compound & space group & system & functional & mean nearest-neighbor separation [Å] & vertical distance between the film's topmost and bottommost nuclei [Å] & shortest interatomic contact [Å] \\
\hline
ordered Ba$_{0.5}$Sr$_{0.5}$PtSb$_3$ & #38 & (1 1 0) surface, 5.3 Å film & DFT (PBE) & 2.800 & 3.795 & 2.607 \\
Pt2 Si1 & #139 & (1 0 0) surface, 7.9 Å film & DFT (PBE) & 2.454 & 6.028 & 2.429 \\